Computed values

Within DFT (PBEsol), a neutral native Pt interstitial in BaPt2Zn2 in I4/mmm, #139 (25-atom cell, μ_i = μ_i(pure element)) is found to have a formation energy E_f of 1.22 eV.
A neutral vacant Ca site in CaNbPd6 in P4/mmm, #123 (32-atom cell, μ_i = μ_i(pure element)) was studied in PET-MAD-S 1.6 (machine-learned potential), where its formation energy E_f equals 3.01 eV.
A neutral vacant Y site in La5Y3S8 in R-3m, #166 (32-atom cell, μ_i = μ_i(pure element)) was studied in PET-MAD-S 1.6 (machine-learned potential), where its formation energy E_f equals 2.04 eV.
Within hybrid DFT (HSE06), a neutral vacant Cr site in CrRh7 in Fm-3m, #225 (in the rhodium-rich limit, using a cell of 32 atoms) (remark: doubtful: it includes the strain energy of another functional's geometry) is found to have a formation energy E_f of 1.51 eV.
A neutral H interstitial in GaB4P5 in R3m, #160 (30-atom cell, μ_i = μ_i(pure element)) was studied in DFT (PBEsol) (remark: doubtful: it relaxed to a cell whose proportions differ from the given one's by over 8%), where its formation energy E_f equals 1.32 eV.
A neutral vacant Ti site in TiNb2Ge2 in P4/mbm, #127 (30-atom cell, μ_i = μ_i(pure element)) was studied in DFT (r2SCAN), where its formation energy E_f equals 3.07 eV.
A neutral vacant Cs site (14-fold site) in Cs3Ag3P2 in R-3m, #166 (32-atom cell, μ_i = μ_i(pure element)) was studied in PET-OMAD-S+D3(BJ) (machine-learned potential), where its formation energy E_f equals 1.78 eV.
Within MACE-MPA-0 (machine-learned potential), a neutral vacant Al site in Sr3Al2SnO9 in P-3m1, #164 (45-atom cell, μ_i = μ_i(pure element)) is found to have a formation energy E_f of 11.73 eV.
Within DFT-LDA, a neutral Zr-on-Hf antisite (13-fold site) in ordered Hf1.5Zr0.5Rh in P4/mmm, #123 (24-atom cell, μ_i = μ_i(pure element)) (remark: doubtful: it includes the strain energy of another functional's geometry) is found to have a formation energy E_f of 0.01 eV.
A neutral vacant Ti site (10-fold site) in Ti3Co5 in Pbam, #55 (in the titanium-rich limit, using a cell of 32 atoms) was studied in r²SCAN+rVV10 (remark: doubtful: it includes the strain energy of another functional's geometry), where its formation energy E_f equals 2.54 eV.
A neutral Ar interstitial in SrZnGa in Imm2, #44 (24-atom cell, μ_i = μ_i(pure element)) was studied in DFT (r2SCAN), where its formation energy E_f equals 3.69 eV.
Within DFT (r2SCAN), a neutral native O interstitial in WOI3 in P42/mnm, #136 (40-atom cell, μ_i = μ_i(pure element)) (remark: doubtful: it includes the strain energy of another functional's geometry) is found to have a formation energy E_f of -1.28 eV.